[PBEsol on r²SCAN+rVV10 geometries] a free-standing (111) film of 3 cation layers cut from polar orthorhombic (Pca21) Hf0.5Zr0.5O2, polar axis c, Hf and Zr in alternate planes, with 4 H2O taken up on each face per 45 Å² cell (remark: not checked against measurements; some molecules are loosely bound and turn easily; sensitive to the arrangement of H): vacuum level on the side the polarization points toward minus that on the opposite side = -2.26 eV
[LDA on r²SCAN+rVV10 geometries] a free-standing (001) film of 4 cation layers cut from polar orthorhombic (Pca21) HfO2, polar axis c, with 2 H2O taken up on each face and 1 × (H⁺ taken off on the positive face and H⁺ added on the negative face) per 26 Å² cell (remark: not checked against measurements; sensitive to the arrangement of H): vacuum level on the side the polarization points toward minus that on the opposite side = 0.52 eV
[HSE06 on r²SCAN+rVV10 geometries] unsupported (001) nanosheet comprising 6 cationic layers of orthorhombic Pca21-ZrO2, polar axis c, with 2 HF taken up on each face per 27 Å² cell, faces named by its polarization as cut (remark: not checked against measurements; the film left that phase as it relaxed, and what it became depends on the search; sensitive to the arrangement of H): vacuum level on the side the polarization points toward minus that on the opposite side = -0.01 eV